| Compound | Symmetry | Case | Theory | Remark | Substitutional energy [eV] |
|---|---|---|---|---|---|
| Zr4Ta2C5 | C2/m | N substituting for C (site 2 of 3), 1 in 15 | r2SCAN | - | -1.48 |
| zincblende magnesium selenide | - | Ge substituting for Mg, 1 in 27 | r2SCAN | - | 3.44 |
| MgLaAg | P31m | Cd substituting for Ag (next to 3 La and 6 Mg), 1 in 9 | PET-MAD-S 1.6 (machine-learned potential) | - | 0.03 |
| IrAg2CuAl4 | #156 | Ni substituting for Ir, 1 in 4 | PBEsol | - | 0.56 |
| corundum-type dititanium trioxide | #167 | Pb substituting for Ti, 1 in 16 | r2SCAN | - | 5.82 |
| CeNiAs | #187 | Al substituting for As, 1 in 8 | TM | doubtful: it includes the strain energy of another functional's geometry | 2.43 |
| CaIrO3 | Cmcm | In substituting for Ir, 1 in 6 | r2SCAN+rVV10 | doubtful: it includes the strain energy of another functional's geometry | -1.55 |
| Ru3Al2B2 | #65 | Ga substituting for Al, 1 in 10 | MACE-MPA-0 (machine-learned potential) | - | 0.85 |
| TiTaAl4 | #119 | Ga substituting for Al (next to 8 Al and 4 Ti), 1 in 16 | PET-OMAD-S (machine-learned potential) | - | -0.12 |
| Fe6Co3Pt4Ni3 | #65 | Ga substituting for Co (next to 8 Fe and 4 Pt), 1 in 6 | r2SCAN+rVV10 | doubtful: it includes the strain energy of another functional's geometry | -0.77 |
| B4N3P | Amm2 | C substituting for P, 1 in 8 | r2SCAN | - | -3.03 |
| MgCdZn2O4 | I-4 | As substituting for O, 1 in 16 | SOGGA | doubtful: it includes the strain energy of another functional's geometry | 5.02 |
| CuB4O7 (copper tetraborate) | #63 | Si substituting for B (site 2 of 2), 1 in 16 | PBEsol | - | -0.43 |
| Pt2Al3 | #164 | Ga substituting for Al (6-fold site), 1 in 27 | PBEsol | - | 0.60 |
| BaLaAu2Zn2 | #164 | In substituting for Zn, 1 in 8 | vdW-DF-cx | doubtful: it includes the strain energy of another functional's geometry | -0.01 |
| LaSc2BiO6 | #25 | Pb substituting for Bi, 1 in 4 | HSE06 | doubtful: it includes the strain energy of another functional's geometry | 2.07 |